Simulation summary

Si2CN4 in Aea2, Er on C's site by r2SCAN meta-GGA (remark: this charge state isn't settled) -> r_min(Er–N), charge state q = -3 2.05 Å, distance of the Er atom from the lattice site, charge -3 1.82 Å, r_min(Er–N), charge state q = -4 2.05 Å, distance of the Er atom from the lattice site, charge -4 1.90 Å
tritantalum pentanitride in Cmcm, substitutional erbium impurity at the tantalum site (ErTa), Wyckoff position 4c, coordinated by 6 N at an average distance of 2.08 Å by r2SCAN meta-GGA -> r_min(Er–N), charge state q = +3 2.17 Å, distance of the Er atom from the lattice site, charge +3 0.18 Å, r_min(Er–N), charge state q = +2 2.25 Å, distance of the Er atom from the lattice site, charge +2 0.25 Å